r2SCAN+U predicts that MnFe2F8 in Fmmm has a cell volume per atom of 14 Å³ per atom.

r2SCAN gives Nb7C2 in P21 a cell volume per atom of 16 Å³ per atom.

r2SCAN+rVV10 gives Ge3Sb4 in R-3m a cell volume per atom of 28 Å³ per atom.

r2SCAN+rVV10 predicts that AlVSeS3 in C2/m has a cell volume per atom of 22 Å³ per atom.